Simulation summary

## Mg2Zr (I4/mmm)
r2SCAN meta-GGA results
mean Bader basin volume (Mg): 12.7 Å³
mean Bader basin volume (Zr): 41.5 Å³

## Ca$_5$PbS$_6$ (C2/m)
r2SCAN meta-GGA results
mean Bader basin volume (Ca): 13.5 Å³
mean Bader basin volume (Pb): 23.6 Å³
mean Bader basin volume (S): 32.4 Å³

## La$_2$Mg$_3$Ni$_2$In (Cm)
r2SCAN meta-GGA results
mean Bader basin volume (La): 25.9 Å³
mean Bader basin volume (Mg): 10.9 Å³
mean Bader basin volume (Ni): 30.6 Å³
mean Bader basin volume (In): 31.5 Å³

## RbY(TeO$_3$)$_2$ (Pnma)
r2SCAN meta-GGA results
mean Bader basin volume (Rb): 25.2 Å³
mean Bader basin volume (Y): 12.6 Å³
mean Bader basin volume (Te): 21.3 Å³
mean Bader basin volume (O): 16.9 Å³

## Rb2KInSb2 (Ibam)
r2SCAN+rVV10 results
mean Bader basin volume (Rb): 34.2 Å³
mean Bader basin volume (K): 23.4 Å³
mean Bader basin volume (In): 26.1 Å³
mean Bader basin volume (Sb): 59.7 Å³

## C$_{10}$H$_8$Cl$_2$Cu$_2$N$_2$ (P-1)
r2SCAN+rVV10 results
mean Bader basin volume (N): 12.5 Å³
mean Bader basin volume (H): 6.3 Å³
mean Bader basin volume (Cu): 14.2 Å³
mean Bader basin volume (C): 10.1 Å³
mean Bader basin volume (Cl): 29.9 Å³

## Zn11In (I41/amd)
r2SCAN meta-GGA results
mean Bader basin volume (Zn): 15.1 Å³
mean Bader basin volume (In): 23.8 Å³

## Ba$_3$Pt$_2$Zn$_9$ (Immm)
r2SCAN meta-GGA results
mean Bader basin volume (Ba): 28.2 Å³
mean Bader basin volume (Pt): 27.8 Å³
mean Bader basin volume (Zn): 19.3 Å³

## C$_6$H$_8$O$_3$ (P2$_1$/c)
r2SCAN+rVV10 results
mean Bader basin volume (C): 7.4 Å³
mean Bader basin volume (H): 5.3 Å³
mean Bader basin volume (O): 17.3 Å³

## RaBOF$_3$ (P2$_1$/c)
r2SCAN meta-GGA results
mean Bader basin volume (Ra): 26.5 Å³
mean Bader basin volume (B): 1.1 Å³
mean Bader basin volume (O): 13.8 Å³
mean Bader basin volume (F): 13.8 Å³

## ScZr$_3$Sb$_2$ (I4mm)
r2SCAN meta-GGA results
mean Bader basin volume (Sc): 12.9 Å³
mean Bader basin volume (Zr): 18.8 Å³
mean Bader basin volume (Sb): 33.8 Å³

## Cs2PaPuS4 (P2/m)
r2SCAN+rVV10 results
mean Bader basin volume (Cs): 35.5 Å³
mean Bader basin volume (Pa): 20.9 Å³
mean Bader basin volume (Pu): 21.8 Å³
mean Bader basin volume (S): 30.6 Å³

## Rb$_3$K$_3$SnI$_8$ (R-3m)
r2SCAN+rVV10 results
mean Bader basin volume (Rb): 30.3 Å³
mean Bader basin volume (K): 23.1 Å³
mean Bader basin volume (Sn): 25.9 Å³
mean Bader basin volume (I): 59.2 Å³

## Ca$_8$Mg$_2$Pd (C2/m)
r2SCAN meta-GGA results
mean Bader basin volume (Ca): 21.1 Å³
mean Bader basin volume (Mg): 73.2 Å³
mean Bader basin volume (Pd): 64.2 Å³

## Cr$_3$SCl$_7$ (P3m1)
r2SCAN+U+rVV10 results
mean Bader basin volume (Cr): 9.3 Å³
mean Bader basin volume (S): 25.3 Å³
mean Bader basin volume (Cl): 26.1 Å³

## LiLaTh$_2$N$_4$ (Cmcm)
r2SCAN meta-GGA results
mean Bader basin volume (Li): 2.9 Å³
mean Bader basin volume (La): 21.1 Å³
mean Bader basin volume (Th): 18.8 Å³
mean Bader basin volume (N): 16.8 Å³